Computed values

With rev-vdW-DF2, we obtain for an atomically thin sheet of Sn<sub>3</sub>SiGeC<sub>3</sub> (P3m1) (2-layer-thick film) a density of states at the Fermi energy of 0.193 states/eV per atom.
With PBEsol, we obtain for ordered Sc<sub>0.5</sub>Al<sub>0.5</sub>Zr<sub>2</sub>N (P-6m2) a DOS within ~0.4 eV of E<sub>F</sub> of 0.685 states/eV per atom.
With PBE, we obtain for Ni substituting for Co in fluorite-type CoSi2 (Fm-3m) (1 in 8) a substitution energy of 0.1 eV.
Calculations on Al4PN3 (P-43m) with PET-OMat-S (machine-learned potential) yield a mean atomic volume of 13 Å³/atom.
With HSE06@PBE, we obtain for ordered LiGa<sub>0.5</sub>Al<sub>0.5</sub>O<sub>2</sub> (C2/m) a calculated direct band gap of 6.461 eV.
With PW91, we obtain for Y2In (P63/mmc) a DOS within ~0.2 eV of E<sub>F</sub> of 1.349 states/eV per atom.
With EAM (force field), we obtain for L12 Fe<sub>3</sub>Ni (Pm-3m) a mean atomic volume of 12 Å³/atom.
With SevenNet-l3i5 (machine-learned potential), we obtain for Lu<sub>3</sub>GaO<sub>6</sub> (R-3) a G<sub>Hill</sub> of 67.54 GPa, a VRH Young's modulus of 177.8 GPa, a single-crystal elastic constant C11 of 274.3 GPa, a single-crystal elastic constant C12 of 107.2 GPa, a single-crystal elastic constant C13 of 120.2 GPa and a single-crystal elastic constant C33 of 212.6 GPa.
With PBE, we obtain for a (10-11)-oriented surface of hcp rhodium (film thickness 4.2 Å) a vacuum work function of 5.0 eV. Experimentally, Rh (fcc, Fm-3m) has a work function of 4.98 eV (298 K).
With PBEsol, we obtain for the neutral V<sub>C</sub> defect (site 1 of 3) in Si<sub>2</sub>CGe (Pm) (24-atom supercell) an average outward relaxation of the first-neighbor shell around the defect of -0.206 angstrom and a maximum change in position of a host atom of 0.476 angstrom.
Calculations on rock-salt VO (Fm-3m) with r²SCAN yield a DOS within ~0.4 eV of E<sub>F</sub> of 0.226 states/eV per atom and a maximum site-projected spin moment of 2.431 μ_B.
With SevenNet-0 (machine-learned potential), we obtain for the neutral V<sub>C</sub> defect (site 1 of 3) in ordered Ta<sub>0.6</sub>Nb<sub>0.4</sub>C (C2/m) (supercell size: 30 atoms, reference: pure elements) a formation energy E<sub>f</sub> of 0.5 eV.
With PBE, we obtain for TiPdSi2 (P21/m) a mean atomic volume of 15 Å³/atom.
Calculations on the O<sub>N</sub> defect (site 4 of 4) in Hf<sub>2</sub>TiN<sub>3</sub> (P2/m) (site fraction 1/12) with PBE yield a DOS within ~0.4 eV of E<sub>F</sub> of 0.377 states/eV per atom.
With r²SCAN, we obtain for the (110) surface of SrMgSe2 (P4/mmm) (5.9 Å film) an average nearest-neighbor distance of 2.767 angstrom, a vertical distance between the film's topmost and bottommost nuclei of 3.186 angstrom and a minimum atomic pair distance r<sub>min</sub> of 2.557 angstrom.
Calculations on a (0001)-oriented surface of TaW<sub>3</sub> (R-3m) (film thickness 4.6 Å) with EAM (force field) yield a surface energy of 3.1 J/m2.
With r²SCAN, we obtain for a neutral N vacancy (site 6 of 6) in InAl5N6 (Cm) (36-atom cell, from the pure elements) a formation energy E<sub>f</sub> of 5.0 eV.
With r²SCAN, we obtain for a neutral S-on-Re antisite in MoRe3S4Te4 (R3m) (48-atom cell, from the pure elements) a formation energy E<sub>f</sub> of 3.1 eV.
With AM05, we obtain for a (110)-oriented surface of PbGe (F-43m) (film thickness 4.6 Å) an ionization potential of 4.2 eV.
Calculations on an atomically thin sheet of CdTeMoO<sub>6</sub> (P-42<sub>1</sub>m) (2-layer-thick film) with rev-vdW-DF2 yield an ionization potential of 8.2 eV.
With PET-MAD-S 1.6+D3(BJ) (machine-learned potential), we obtain for ordered Ga<sub>0.8</sub>Al<sub>0.2</sub>As<sub>0.2</sub>P<sub>0.2</sub>Sb<sub>0.6</sub> (P1) an incompressibility of 60 GPa.
With r²SCAN, we obtain for the (11-20) surface of wurtzite MgSe (P63mc) (6.3 Å film) an electron affinity (EA) of 2.9 eV.
Calculations on ordered Sn<sub>0.5</sub>Ge<sub>0.5</sub> (P6<sub>3</sub>mc) with PET-OMat-S (machine-learned potential) yield a maximum phonon frequency at Γ (simulation cell) of 219.9 cm⁻¹.
Calculations on a (11-20)-oriented surface of ferroelectric lithium niobate (film thickness 7.7 Å) with r²SCAN yield an ionization potential of 7.5 eV.
Calculations on the (11-20) surface of Ti2CN (R-3m) (4.5 Å film) with PBE yield a DOS within ~0.2 eV of E<sub>F</sub> of 0.432 states/eV per atom.
Calculations on Ag<sub>4</sub>WO<sub>4</sub> (I4/mmm) with revTPSS (remark: doubtful) yield a directionally averaged hole effective mass (harmonic mean) of 0.354 m0.
With PBEsol, we obtain for the (001) surface of NiH (Fm-3m) (11.0 Å film) (remark: doubtful) a DOS within ~0.2 eV of E<sub>F</sub> of 0.479 states/eV per atom.
With PBE, we obtain for a neutral Al-on-Ga antisite (site 3 of 3) in Ga3AlO6 (Cm) (30-atom cell, from the pure elements) a formation energy E<sub>f</sub> of -2.9 eV.
Calculations on a (110)-oriented surface of zinc blende mercury sulfide (film thickness 8.3 Å) with PBEsol yield an electron affinity (EA) of 4.8 eV.
Calculations on the neutral Ti<sub>Hf</sub> defect in Ti<sub>2</sub>HfCN<sub>2</sub> (I4/mmm) (30-atom supercell) with PBEsol yield an average outward relaxation of the first-neighbor shell around the defect of -0.043 angstrom and a maximum change in position of a host atom of 0.078 angstrom.
Calculations on an atomically thin sheet of HfSn<sub>3</sub>Te<sub>4</sub>S<sub>4</sub> with r²SCAN (remark: doubtful) yield an E<sub>mix</sub> (reference: HfSn<sub>3</sub>S<sub>8</sub> and HfSn<sub>3</sub>Te<sub>8</sub> sheets of the same type) of 10.77 meV per atom.
Calculations on the neutral Sb<sub>In</sub> defect (site 6 of 6) in In<sub>6</sub>P<sub>3</sub>AsSb<sub>2</sub> (P3m1) (36-atom supercell) with PBE yield an average outward relaxation of the first-neighbor shell around the defect of 0.113 angstrom and a maximum change in position of a host atom of 0.166 angstrom.